Computed values

r²SCAN predicts that the (301) surface of Co₈Fe (space group No. 139) has a surface energy of 2.42 J/m2. r²SCAN predicts that the (001) surface of ZrZnN₂ (space group No. 141) has a surface energy of 1.04 J/m2.